Simulation summary

Compound, Case, Method, Remark, Standard deviation of the initial-state O 1s core-level shift across atoms [eV], Most negative deviation of the initial-state oxygen 1s binding energy from its mean [eV], Highest initial-state O 1s binding energy minus the mean for the same atoms [eV]
a-In–Ga–Zn–O with cation ratio In:Ga:Zn = 3:1:1, "98 O atoms, non-defective cell, melt-quench realization 8", r2SCAN meta-GGA, not checked against measurements; a learned potential made the glass, 0.39, -0.98, 0.95
a-In–Ga–Zn–O with cation ratio In:Ga:Zn = 3:2:1, "102 O atoms, non-defective cell, melt-quench realization 7", r2SCAN meta-GGA, not checked against measurements; a learned potential made the glass, 0.34, -0.92, 0.69
amorphous InZnO_x (In/Zn = 1/3), "81 O atoms, non-defective cell, melt-quench realization 5", r2SCAN meta-GGA, not checked against measurements; a learned potential made the glass, 0.25, -0.52, 0.92